Computed values

## Ta2ZrWC2 (P3m1)
GGA-PBEsol results
minimum optical phonon frequency ω_min at the Γ point (imaginary modes negative): 68.26 cm-1

## SiCl3 (R-3), at 2 GPa
DFT-LDA results
minimum optical phonon frequency ω_min at the Γ point (imaginary modes negative): 55.97 cm-1

## Ca2Al2Se5 (P-3m1)
HSE06+D3 results
minimum optical phonon frequency ω_min at the Γ point (imaginary modes negative): 35.20 cm-1

## Pb3MgS3Se (R3m)
PET-MAD-S 1.6 (machine-learned potential) results
minimum optical phonon frequency ω_min at the Γ point (imaginary modes negative): 37.36 cm-1

## ZnHg4Se2Te3 (I-4m2)
MACE-MPA-0 (machine-learned potential) results
minimum optical phonon frequency ω_min at the Γ point (imaginary modes negative): 21.57 cm-1

## Y4FeRuNi2 (I4/mmm), -1.5% biaxial strain in the (110) plane
GGA-PBEsol results
minimum optical phonon frequency ω_min at the Γ point (imaginary modes negative): 86.41 cm-1

## MgBiO3 (R-3), (10-10) in-plane biaxial strain of -1%
MACE-MPA-0 (machine-learned potential) results
minimum optical phonon frequency ω_min at the Γ point (imaginary modes negative): 89.93 cm-1

## ordered Ga0.4Al0.6Sb (R3m), at 4 GPa
r²SCAN results
minimum optical phonon frequency ω_min at the Γ point (imaginary modes negative): 35.70 cm-1